Within r2SCAN, Ti<sub>4</sub>CaO<sub>8</sub> (R-3m) is found to have a density of states within about 0.4 eV of the Fermi level of 0.456 states/eV per atom.